Simulation summary

PET-MAD-S 1.6 (machine-learned potential) predicts that Pt3AgIn2 in P4/mmm, No. 123 has a bulk modulus of 141 GPa.
r²SCAN predicts that HfPb in Cmcm has a bulk modulus of 96 GPa.
r²SCAN+D3(BJ) gives Sr4PdCuZn2 in P-6m2 a bulk modulus of 25 GPa.
PET-OMat-S (machine-learned potential) predicts that Fe2Ru9Pd in P4/mmm, No. 123 has a bulk modulus of 234 GPa.
PBEsol gives MoCo3Si5 in P3m1 a bulk modulus of 201 GPa.
HSE06 gives Ti4InSnC2 in P-6m2, No. 187 a bulk modulus of 148 GPa.
SevenNet-0 (machine-learned potential) predicts that sodium zinc arsenate in I-4, No. 82 has a bulk modulus of 37 GPa.
r²SCAN predicts that ordered Sr2Zn0.5Cd0.5Si2OS6 in P-4, No. 81 has a bulk modulus of 46 GPa.
LDA predicts that CdSnGePAs in P1, No. 1 has a bulk modulus of 63 GPa.
PET-OMat-S (machine-learned potential) predicts that Pd5Mn2Sb in I4/mmm, No. 139 (remark: not the ground state) has a bulk modulus of 123 GPa.
PBEsol predicts that FeCo2Ga in P4/mmm, No. 123 has a bulk modulus of 209 GPa.
EAM (force field) gives Pd4Ag5 in C2/m, No. 12 a bulk modulus of 138 GPa.